Simulation summary

With PBE0-D3(BJ)/SMD//B3LYP-D4, we obtain for the Si–Si bond-breaking reaction in H2O solution between the F⁻ anion and an edge Si(OH)F-Si unit of the H-saturated Si10 cage representing a silicon (100) facet (3 additional explicit H₂O, etchant at 1 mol L⁻¹, associative reaction path) (remark: this method missed its lab check) a free energy of activation ΔG_act (25 °C, max. rise from reactants or any prior minimum) of 29.2 kJ mol⁻¹ and a base-10 logarithm of the per-bond Eyring rate in s⁻¹ at 25 °C and an etchant concentration of 1 mol L⁻¹ of 7.7.